We ran PBEsol, from the optical spectrum on In₂Pt₆B (Fm3̄m, cubic) (wavelength: 633, thickness: 10) and found that its ω_p,intra is 3.45 eV.
When Tl₃K (P6₃/mmc, hexagonal) is calculated with r2SCAN, from the optical spectrum, the ω_p,intra is 4.65 eV.
When YB₂C₂ (P4/mbm, tetragonal) is calculated with r2SCAN+rVV10, from the optical spectrum, the ω_p,intra is 5.23 eV.
We ran r2SCAN, from the optical spectrum on Nb4N5 (I4/m) and found that its ω_p,intra is 5.05 eV.
We ran r2SCAN+rVV10, from the optical spectrum on Hf4In3C2Cl2 (P-3m1) (wavelength: 633, thickness: 10) and found that its ω_p,intra is 3.53 eV.
We ran r2SCAN, from the optical spectrum on LiGe (P2/m) and found that its ω_p,intra is 6.92 eV.
We ran r2SCAN, from the optical spectrum on InMg₂Li₂ (I4/m, tetragonal) and found that its ω_p,intra is 4.83 eV.
We ran r2SCAN+rVV10, from the optical spectrum on rock salt LuTe (Fm3̄m, cubic) and found that its ω_p,intra is 6.21 eV.